First-principles data

Q: What does rSCAN give for a nanosheet of Bi3SbSe6 (remark: doubtful)?
A: The ionization potential is 6.04 eV.

Q: What does PBEsol give for a nanosheet of ordered SnS1.5Se0.5 (+3% biaxial strain in its plane) (remark: doubtful)?
A: The ionization potential is 6.47 eV.

Q: What does HSE03 give for a nanosheet of Ga2Te2ClI (+1.5% biaxial strain in its plane) (remark: doubtful)?
A: The ionization potential is 6.61 eV.

Task: estimate the PBE result for a sheet of GeSb2S4 (remark: doubtful).
Answer: ionization potential 5.05 eV